First-principles data

r2SCAN meta-GGA gives MoV2Se in P4/nmm, tetragonal a volume of 16 Å³ per atom.

r2SCAN+U predicts that MoCrAl2O6 in P-3m1, trigonal has a volume of 10 Å³ per atom.

r2SCAN+rVV10 predicts that Zn4TeSe3 in P-43m has a volume of 24 Å³ per atom.

r2SCAN+rVV10 predicts that LaSbTe in P4/nmm, tetragonal has a volume of 31 Å³ per atom.